Calculated properties

1. Y₁₂Fe₆Ga (Im3̄): DFT (r2SCAN) (remark: metallic, and in good metals electrons carry most of the heat) bulk/shear modulus ratio 1.99, P-wave velocity VP 4.16 km s⁻¹, transverse elastic wave velocity vt 2.28 km s⁻¹, average sound velocity 2.54 km s⁻¹, ΘD 260 K, κL,min 0.57 W/m-K